First-principles data

- Li3Y2AlS6 [C2/m]: HSE06 calculated band gap 2.84 eV